Compound  Space group  Case  Theory  Remark  Result
Ni₃Sn₄  R3̄m  (101̄1) facet, 10.5 Å thick  HSE06  -  density of electronic states g(E) within roughly 0.2 eV on either side of the Fermi level 0.390 states/eV per atom
NiPd₂  C2/m  (100) facet, 9.8 Å thick  PBEsol  -  surface energy σ 2.1 J m⁻²
Mo₂O₈W  P3̄m1  two-dimensional structure, 1 ML  HSE06  -  workfunction 6.0 eV
La₂NiO₆Pt  C2/m  point defect Bi_{Ni}, 1 out of 4  r2SCAN  not the ground state  total magnetic moment per cell 5 μ_B; largest local spin magnetic moment μ_spin 1.584 μ_B
CuPS  Pnma  -  r2SCAN  -  average volume per atom 17 Å³ per atom
MnNi₂RhSe₈  C2/m  -  r2SCAN+rVV10  not the ground state  Hill-averaged Poisson ratio 0.307
ordered Cd₀.₆Zn₀.₄S  -  (100)-cut slab, ~8 Å slab cut parallel to {110} of the cubic parent structure, with Te occupying the outermost S sites  r2SCAN  -  calculated electronic band gap 1.5 eV
Au₅Hf  C2/m  (100) facet, 17.6 Å thick  r2SCAN+SOC  doubtful  density of electronic states g(E) within roughly 0.2 eV on either side of the Fermi level 0.401 states/eV per atom
Mo₃Ta₂  R3̄m  -  HSEsol  -  density of electronic states g(E) within roughly 0.4 eV on either side of the Fermi level 0.397 states/eV per atom
CdEuPb  P6₃mc  (112̄0) facet, 7.5 Å thick  HSE06  doubtful: it includes the strain energy of another functional's geometry  surface energy σ 0.7 J m⁻²
CoGePt  P3m1  (112̄0) facet, 6.1 Å thick  HSE12s  -  calculated electronic band gap 0.0 eV
CrHfP  Pnma  (001) facet, 3.7 Å thick  r2SCAN  -  density of electronic states g(E) within roughly 0.2 eV on either side of the Fermi level 0.723 states/eV per atom; spin polarization near the Fermi level -13.84 %; largest local spin magnetic moment μ_spin 1.749 μ_B
Ba₂CaRuSe₆  C2/m  -  PBEsol  -  a 9.495 Å; lattice constant b 11.87 Å; lattice constant c 6.690 Å; density 5.522 g cm⁻³; average nearest-neighbor distance 2.691 Å; mean interatomic distance between ruthenium and its 6 nearest neighbouring atoms 2.536 Å
As₂KRh₂  I4/mmm  (100) facet, 7.9 Å thick  r2SCAN  -  calculated electronic band gap 0.0 eV
Co₄Ge₄ScSn₂  I4̄2m  -  HSE06  -  calculated electronic band gap 0.0 eV
Ag₅Au₆Cu  Immm  neutral point defect Cu_{Ag} (site 1 of 3), 36-atom simulation cell  PBEsol  -  density of electronic states g(E) within roughly 0.4 eV on either side of the Fermi level 0.270 states/eV per atom